First-principles data

zinc blende Si0.5Ge0.5 in No. 216 by PET-OMAD-S (machine-learned potential) -> shear modulus (Hill average) 46.46 GPa, Young's modulus (Hill average) 116.0 GPa, energy relative to the R-3m structure -3.17 meV/atom